Simulation summary

Within HSE06 ΔSCF on r2SCAN geometries, O on S's site next to a vacancy of Mo in 2H-MoS2 (P63/mmc) (2H polytype, at the measured lattice, charge -2, atom: Mo with 1 O at 1.91 Å and 5 S at 2.35 to 2.45 Å, 1.9 Å from the defect) (remark: such values missed their lab check, which had only other elements) is found to have a Mo 3d core-level shift relative to the perfect crystal of -0.39 eV.